First-principles data

formula	space group	system	method	remark	result
4H-SiC	P63mc	Au on Si's site, 4H polytype, charge -1, spin 1, on the hexagonal site of Si, about Cs symmetry	PBEsol on HSE06 geometries	the ground state is unsure	net unpaired spin on all gold atoms combined 0.42 electrons; net unpaired spin on all carbon atoms combined 1.34 electrons; net unpaired spin on all silicon atoms combined 0.24 electrons
Si	-	$\mathrm{Sb_{Si}}$-$\mathrm{Au_{Si}}$ complex, charge +1, spin 1/2, about Cs symmetry	r2SCAN on HSE06 geometries	the ground state is unsure	net unpaired spin on all gold atoms combined 0.16 electrons; net unpaired spin on all antimony atoms combined 0.01 electrons; net unpaired spin on all silicon atoms combined 0.83 electrons
InP	-	$\mathrm{Au_{In}}$ defect, charge +1, spin 3/2, about Td symmetry	DD-PBE0 on HSE06 geometries	the ground state is unsure	net unpaired spin on all gold atoms combined 0.44 electrons; net unpaired spin on all indium atoms combined 0.25 electrons; net unpaired spin on all phosphorus atoms combined 2.31 electrons
diamond (C)	-	$\mathrm{Au_{C}}$ defect, charge +2, spin 1/2, about C3v symmetry	r2SCAN on HSE06 geometries	-	net unpaired spin on all gold atoms combined 0.16 electrons; net unpaired spin on all carbon atoms combined 0.84 electrons